{"compound": "aluminum nitride (AlN)", "system": "complex formed by a B-on-Al substitution and a Li-on-Al substitution, charge 0, spin 1, about C1 symmetry, nucleus: Al with 4 N at 1.87 to 1.91 Å, 3.03 Å from the atom with the most spin", "method": "PBEsol on HSE06 geometries", "aluminum-27 nuclear quadrupole coupling eQV_zz/h [MHz]": 4.73, "spin density integrated over the atom's Voronoi cell [electrons]": 0.002}
{"compound": "alpha-Al₂O₃", "system": "Ru interstitial, charge +3, spin 1/2, about C1 symmetry, nucleus: Al with 6 O at 1.85 to 1.92 Å and 1 Ru at 2.26 Å, part of the defect, 2.26 Å from the atom with the most spin", "method": "r2SCAN on HSE06 geometries", "aluminum-27 nuclear quadrupole coupling eQV_zz/h [MHz]": -4.89, "spin density integrated over the atom's Voronoi cell [electrons]": -0.003}